DFT results

benzaldehyde adsorbed on bare TiN(100) (associative (non-dissociative) adsorption at 0.86 nm⁻²) was studied in vdW-DF2, where its length of the shortest adsorbate-to-surface O-Ti bond equals 1.89 angstrom.